Computed values

Al/o-Hf0.5Zr0.5O2/Al stack in short circuit ((001)-oriented Pca2_1 film, (111)-oriented metal), monodomain ordered-alloy ferroelectric 8 cation layers thick, fcc Al constrained to its in-plane lattice, abrupt interfaces, polarization with respect to Fm-3m fluorite | RPBE on r2SCAN+rVV10 geometries (remark: the same calculation in r2SCAN+rVV10 missed its lab check; the electrode is strained by up to 6.9%; includes any change in the interface's bonding) | Φn(P away from electrode) − Φn(P toward electrode) -0.18 eV
shorted metal-ferroelectric-metal structure of Pca2_1 Hf0.5Zr0.5O2(001) with Ti-terminated TiN(111) as top and bottom electrodes, thickness: 8 cation planes, alloy: ordered, electrodes: TiN (B1) strained to the film, model: abrupt single-domain, P reference: cubic fluorite | r2SCAN+rVV10 (remark: this method missed its lab check; includes any change in the interface's bonding) | Φn(P away from electrode) − Φn(P toward electrode) 0.54 eV | λ_eff 0.050 angstrom
shorted PbZr0.5Ti0.5O3-based FeCAP (P4mm phase, (001) orientation) with Al(001) electrodes, 16 cation planes thick, ending in (Zr,Ti)O2 below and PbO above, ordered alloy, fcc Al strained to fit the film, abrupt single-domain model, at the bottom electrode | r2SCAN+rVV10 (remark: this method missed its lab check; an electrode reconstructed; carriers spilled into the film in r2SCAN+rVV10, so barriers and fields reflect a pinned band edge, not the interface; includes any change in the interface's bonding) | Φn(P away from electrode) − Φn(P toward electrode) -0.87 eV | λ_eff -0.045 angstrom
Ru/o-Hf0.5Zr0.5O2/Ru stack in short circuit ((111)-oriented Pca2_1 film, (0001)-oriented metal), 6 cation planes thick, ordered alloy, hcp Ru strained to fit the film, abrupt single-domain model, polarization counted from cubic fluorite, with Zn in place of all the outermost cations and 1 O removed for each outermost cation at its top interface, at the top electrode | r2SCAN+rVV10 (remark: this method missed its lab check; includes any change in the interface's bonding) | Φn(P away from electrode) − Φn(P toward electrode) 0.35 eV | λ_eff 0.050 angstrom
a shorted capacitor of wurtzite Al0.67Sc0.33N (0001) between Ti-ended TiN(111) electrodes, 8 cation planes thick, ordered alloy with zigzag chains of the rarer cation, rock-salt TiN strained to fit the film, single domain, with 1/3 O added for each outermost cation at its top interface, at the bottom electrode | TASK on r2SCAN+rVV10 geometries (remark: the same calculation in r2SCAN+rVV10 missed its lab check; the electrode is strained by up to 5.6%; an interface reacted; sensitive to spin; carriers spilled into the film in r2SCAN+rVV10, so barriers and fields reflect a pinned band edge, not the interface; includes any change in the interface's bonding) | Φn(P away from electrode) − Φn(P toward electrode) -1.22 eV